Crystal, Space group, Functional, Cell volume per atom [Å³ per atom]
TaPd8, I4/mmm, GFN1-xTB (tight binding), 15